Computed values

Crystal	Symmetry	Case	Functional	Remark	Result
HfTi4MoN6	P4/mmm	-	AM05	-	DOS within ~0.4 eV of E_F 0.482 states/eV per atom
ScCu₂O₄ (scandium copper oxide)	I4₁/a	-	r2SCAN	-	DOS within ~0.4 eV of E_F 0.254 states/eV per atom; spin polarization near the Fermi level 89.46 %; largest atomic spin magnetic moment 0.338 Bohr magnetons
Zr₃Al₃Si₂C₄	P-3m1	in the Ti₃Al₃Si₂C₄ lattice	mBEEF	-	DOS within ~0.4 eV of E_F 0.238 states/eV per atom
Mg3Hg3Zn2O8	P4mm	-	mTASK	-	DOS within ~0.4 eV of E_F 0.052 states/eV per atom
AlB2	P6/mmm	-	r2SCAN+D3(BJ)	-	DOS within ~0.4 eV of E_F 0.114 states/eV per atom; directionally averaged bare plasma frequency 9.211 eV; unscreened plasma energy in the basal plane 8.482 eV; c-axis Drude plasma frequency 10.52 eV; bulk resistivity × MFP, directional mean 9.142 10⁻¹⁶ Ω m²; ρλ perpendicular to the c-axis 11.07 10⁻¹⁶ Ω m²
Pd₃PtTe₄ (palladium platinum telluride)	C2/m	-	HSE06	-	DOS within ~0.4 eV of E_F 0.415 states/eV per atom; ω_max(Γ) of the simulation cell 173.5 cm^-1; energy relative to the composition-weighted average of PdTe and PtTe in their P63/mmc forms -13.20 meV atom⁻¹
B5N3AsP	Amm2	-	HISS+SOC	-	DOS within ~0.4 eV of E_F 0.102 states/eV per atom
Sc₂LaAl₉ intermetallic	R-3m	-	r2SCAN	-	DOS within ~0.4 eV of E_F 0.490 states/eV per atom
Ta₅Nb₃Pt₄ intermetallic	I4mm	-	optB88-vdW	-	DOS within ~0.4 eV of E_F 0.779 states/eV per atom
Sr₃Ca₃CoCu₂Al₃	Cm	2 GPa	r2SCAN+rVV10	-	DOS within ~0.4 eV of E_F 0.820 states/eV per atom
Ta₃AgAu₂ intermetallic	C2/m	-	vdW-DF-cx	-	DOS within ~0.4 eV of E_F 0.796 states/eV per atom; energy relative to the composition-weighted average of TaAu and TaAg in their P4/mmm forms -12.46 meV atom⁻¹
Nb₂Ta intermetallic	C2/m	-	PBEsol	-	DOS within ~0.4 eV of E_F 1.362 states/eV per atom; ω_max(Γ) of the simulation cell 199.7 cm^-1
Hf₂WPd intermetallic	Cmmm	-	r2SCAN+D3(BJ)	-	DOS within ~0.4 eV of E_F 0.648 states/eV per atom
Cs₄CuAu₂Ag intermetallic	Pmm2	-	rev-vdW-DF2	-	DOS within ~0.4 eV of E_F 0.286 states/eV per atom
CaLaPd₂As₂ (calcium lanthanum palladium arsenide)	C2/m	-	r2SCAN+SOC	-	DOS within ~0.4 eV of E_F 0.325 states/eV per atom
PbSi₅C₄Ge₂	P3m1	-	r2SCAN	-	DOS within ~0.4 eV of E_F 0.139 states/eV per atom
Hf2V	P4/nmm	-	rVV10	-	DOS within ~0.4 eV of E_F 1.293 states/eV per atom
Pd₃Pt₅ intermetallic	Amm2	-	WC	-	DOS within ~0.4 eV of E_F 1.668 states/eV per atom
Ru₃WO₈ (ruthenium tungsten oxide)	Immm	-	r2SCAN	-	DOS within ~0.4 eV of E_F 0.444 states/eV per atom; ω_max(Γ) of the simulation cell 790.5 cm^-1
SnW4S3Se7	P3m1	-	rVV10	-	DOS within ~0.4 eV of E_F 0.481 states/eV per atom; Voigt–Reuss–Hill shear modulus 25.43 GPa; E_Hill 63.99 GPa; single-crystal elastic constant C11 125.6 GPa; single-crystal elastic constant C12 19.97 GPa; single-crystal elastic constant C13 22.91 GPa
NbRh₂Zn intermetallic	Fmmm	-	r2SCAN	-	DOS within ~0.4 eV of E_F 0.365 states/eV per atom
SnSi₁₁ (tin silicide)	P3m1	-	LDA	-	DOS within ~0.4 eV of E_F 0.100 states/eV per atom
CrGa₄ intermetallic	Im-3m	-	LDA	doubtful	DOS within ~0.4 eV of E_F 0.200 states/eV per atom
La₆MnZnN₂ (lanthanum manganese zinc nitride)	I4/mmm	-	HSE06	-	DOS within ~0.4 eV of E_F 0.596 states/eV per atom; spin polarization near the Fermi level -15.54 %; largest atomic spin magnetic moment 4.830 Bohr magnetons